DFT results

ScIr2Ga4 in R-3m, (0001) surface, 20.7 Å film; PBEsol; vacuum work function: 4.2 eV
monoclinic Mg3La2Pd2 in #12, (100) surface, film thickness 14.4 Å; r²SCAN+SOC; DOS near EF (about ±0.2 eV): 0.657 states/eV per atom
hexagonal MgRh6Si4 in #187, Sb_Si (9-fold site), 1 out of 12; HSE06 (remark: doubtful: it includes the strain energy of another functional's geometry); substitution energy: 1.5 eV
orthorhombic ordered GaSe0.75S0.25 in #31, V_S (q = 0), 32-atom simulation cell; r²SCAN+D3(BJ); mean radial displacement of the defect's first coordination shell (positive outward): -0.119 Å; maximum host-atom displacement Δr_max: 0.364 Å
trigonal CsMnBiCl6 in #149, Bi_i (q = 0), 27-atom simulation cell; PBEsol; maximum host-atom displacement Δr_max: 1.916 Å
tetragonal CaNiO3 in #140, (100) surface, film thickness 7.6 Å; r²SCAN; magnetic moment per atom: 0.3 μB per atom
hexagonal Ir3Co in #187, (11-20) surface, film thickness 4.0 Å; PBEsol; vacuum work function: 5.0 eV
KMnF3, (100) film, about 9 Å thick, with Cl for the outermost F; HSE06; VBM depth below vacuum: 7.0 eV